compound; space group; theory; result
monoclinic CaFe2Br8; C2/m, monoclinic; r2SCAN+U+rVV10; "E above hull 46 meV/atom; crystallographic density D_x 3.68 g/cc"
orthorhombic TlSc2F7; Cmmm, orthorhombic; r²SCAN; "Tl 6s electron count per atom (filled states) 1.9; barycentre of the filled part of the Tl 6s band referenced to the valence band edge E_v -1.32 eV; Tl 6p electron count per atom (filled states) 0.3; barycentre of the filled part of the Tl 6p band referenced to the valence band edge E_v -3.25 eV; Sc 3d electron count per atom (filled states) 1.0; barycentre of the filled part of the Sc 3d band referenced to the valence band edge E_v -3.81 eV"
monoclinic C10H8Cl2I2N2Pt; C2/c, monoclinic; r2SCAN+rVV10; electron band mass 8.10 m_0
trigonal Ti3SeCl7; P3, trigonal; r2SCAN+U+rVV10; "bulk-to-shear modulus ratio 1.68; longitudinal sound velocity 3.45 km/s; shear wave velocity 1.99 km/s; mean sound velocity v_m 2.21 km/s; T_D 229 K; κ_L,min 0.50 W/m·K"
triclinic MnAl2SeS3; P1, triclinic; r²SCAN; "density of states effective mass for electrons 1.6 m_0; effective conduction band density of states (300 K) 5.2e+19 per cm³; energy of the next same-spin conduction band above the lowest conduction band 0.06 eV; hole effective mass 3.8 m_0; density of states effective mass of holes 5.8 m_0; hole effective density of states (Nv) at 300 K 3.5e+20 per cm³"
monoclinic RbYP2O7; P2_1/c, monoclinic; r2SCAN shifted to the HSE06 gap; "refractive index extrapolated to infinite wavelength 1.56; ε_inf 2.44; index of refraction at 589 nm 1.57; long-wavelength Δn 0.017; optical anisotropy Δn (589 nm) 0.018; constringence 72"
orthorhombic La2Ni4Zn5; Fmmm, orthorhombic; r²SCAN; "average QTAIM atomic volume of La 21.9 Å³; average QTAIM atomic volume of Ni 15.8 Å³; average QTAIM atomic volume of Zn 15.4 Å³"
G-phase Ti6Co7Al16; -; r²SCAN; "Co–Al nearest-neighbor distance 2.39 Å; Ti–Al nearest-neighbor distance 2.70 Å"